DFT results

According to r²SCAN+rVV10, TaOBr3 (C2/m) has a G of 17 GPa and a modulus of elasticity in tension of 41 GPa.
According to r2SCAN, Ba2Zn(BO3)F3 (R3m) has a G of 35.4 GPa and a modulus of elasticity in tension of 90.5 GPa.
At the r²SCAN+rVV10 level, HfGe2MoTe3O2F16 (P1) shows a G of 10 GPa and a modulus of elasticity in tension of 26 GPa.
According to r2SCAN, Rb2K3Re5O20 (I-4, #82) has a G of 12.1 GPa and a modulus of elasticity in tension of 31.2 GPa.
According to r2SCAN, MgV6Cu7 (C2/m, #12) has a G of 51 GPa and a modulus of elasticity in tension of 137 GPa.
At the r2SCAN level, SrB4O7 (C2) shows a G of 131 GPa and a modulus of elasticity in tension of 313 GPa.
According to r2SCAN, ReSiB (I4mm, #107) has a G of 206 GPa and a modulus of elasticity in tension of 498 GPa.
At the r2SCAN level, MnNb3O6 (P6322, #182) shows a G of 70 GPa and a modulus of elasticity in tension of 179 GPa.